First-principles data

crystal, case, method, remark, mean I-Al ICOHP for added I bonded to 1 Al [eV], "⟨ICOBI⟩(I–Al), added I, CN_Al = 1"
"I-adsorbed Al(111) (θ = 10.9 I/nm², initially adsorbate-free surface)", 0.83 nm² supercell, r2SCAN+rVV10, "a rebuilt layer, which a real surface needn't reach; from a provisional projection", -5.97, 1.02